Simulation summary

Q: What does PBEsol give for a (11-20)-oriented CdAlSbS surface (R3m, rhombohedral) (t_film = 10.6 Å)?
A: The electron affinity is 4.03 eV.

Task: estimate the SCAN+rVV10 result for a (11-20)-oriented AgSn2Sb surface (R-3m, rhombohedral) (t_film = 8.4 Å) (remark: doubtful).
Answer: density of states within about 0.2 eV of the Fermi level 0.468 states/eV per atom